LC-ωPBE-D3(BJ)/SMD//B3LYP-D4 predicts that the reaction of NH3 with MoO2(OH)–OMoO2OH (model compound for MoO3) that cleaves the Mo–O linkage in aqueous solution (3 additional explicit water molecules, 1 M etchant, pathway in which the metal first binds the incoming group) (remark: this method missed its lab check; the change with temperature is unreliable; the metal has fewer neighbors than in many solids, so may react far more easily than its film; the metal may hold too few waters; ωB97M-V's barriers on metals are below measured ones; forms with a further bridge, which can be much lower, were left out) has a log10 of the Eyring rate per bond in s⁻¹ (80 °C, 1 mol/L of etchant) of 2.3.
LAK on r²SCAN geometries gives a Zn atom (bonded to 4 O at 1.91 to 2.04 Å) in non-crystalline In–Ga–Zn oxide with [In]:[Ga]:[Zn] = 5:1:3 (defect-free, melt-quenched sample 4) (remark: such values missed their lab check; a learned potential made the glass) a quadrupole coupling C_Q of ⁶⁷Zn of -20.4 MHz.
LAK on r²SCAN geometries predicts that an O atom (bonded to 1 Ga and 3 Zn; 3.63 Å from the defect) at an O vacancy holding one H (charge -1; as H on metal; the missing O was bonded to 4 Zn; nearest metals Zn at 1.6 Å, Zn at 1.8 Å, Zn at 1.9 Å, Zn at 2.1 Å and Zn at 2.9 Å) in non-crystalline Ga-Zn oxide of metal composition Ga:Zn = 1:2 (remark: such values missed their lab check; a learned potential made the glass; it may ionize in a larger cell; metals trap two of the electrons, and in HSE06 such forms are almost never as stable as charge +1) has a quadrupole coupling C_Q of ¹⁷O of 1.74 MHz.
ωB97M-V/SMD//B3LYP-D4 with 12 explicit outer waters gives aqueous C6H20N4²⁺ (singlet, protonated at amine N ×2; ligand, in any protonation state: triethylenetetramine) a mean total intrinsic atomic orbital charge on the outer waters of 0.11 e.
r²SCAN + T-matrix and Boltzmann transport gives As replacing Ga (As(Ga)) in 3C-gallium monophosphide (neutral charge state) (remark: this method missed its lab check) a threshold defect concentration (lowering the lattice thermal conductivity at 300 K by 10%) of 4e+17 cm⁻³ and a threshold defect concentration (lowering the lattice thermal conductivity at 300 K by 50%) of 1.2e+19 cm⁻³.
r²SCAN + harmonic transition-state theory gives V_O defect in the interface region of a-SiO2 on a-InGaZnO4, interface model 2 (2.3 Å into the amorphous InGaZnO4 from interface 1, total charge +1, reaction: H in the O vacancy → the vacancy + H on a nearby anion) (remark: one path at one site in one model; may include a change elsewhere in the stack; only H's modes are counted; no tunnelling; not checked against measurements) a kinetic isotope effect on the forward rate, hydrogen over deuterium (at 125 °C) of 1.9 and a kinetic isotope effect on the forward rate, hydrogen over deuterium (at 400 °C) of 1.6.
RPBE + dilute-defect thermodynamics gives Si vacancy in Ni2Si (Pnma) (remark: the same calculation in r2SCAN missed its lab check on diffusion in compounds) an effective (Arrhenius) formation energy at 300 °C (stoichiometric crystal) of 0.85 eV, an effective (Arrhenius) formation energy at 300 °C (0.2 at.% excess Ni) of 0.31 eV and an effective (Arrhenius) formation energy at 300 °C (0.2 at.% excess Si) of 2.44 eV.
rev-vdW-DF2 predicts that the reaction Al(dmap)Cl* → Al(dmap)* + Cl* on Al-terminated θ-CuAl2(001) (dmap: 1-dimethylamino-2-propoxide) (remark: this method missed its lab check; the surface itself rearranges; an earlier saddle may be higher) has an activation barrier from the adsorbed reactant of 0.49 eV.